Computed values

DFT-HSE06 run on cassiterite (SnO2) finished: calculated lowest direct bandgap = 2.93 eV, density ρ = 6.94 g cm⁻³, formation energy ΔE_cp relative to the most competing phases = -458 meV/atom [observed: band gap 3.5 eV (n-type electrode), density 6950 kg/m³ (tetragonal, 293 K)]
DFT-HSE06 run on tetragonal BaLaH3O in P4/nmm, tetragonal finished: calculated lowest direct bandgap = 2.53 eV, calculated E_g^SOC = 2.32 eV
DFT-HSE06 run on cubic GeTe3O8 in Ia-3, cubic finished: calculated lowest direct bandgap = 4.75 eV, density ρ = 5.87 g cm⁻³, formation energy ΔE_cp relative to the most competing phases = 44 meV/atom
DFT-HSE06 run on tetragonal DySF in P4/nmm, tetragonal (remark: 4f levels left out) finished: calculated lowest direct bandgap = 2.16 eV